Simulation summary

We ran r²SCAN on Ni4Sc3Zn2 [C2/m] and found that its first-shell ⟨d⟩ at the Ni site is 2.811 Å.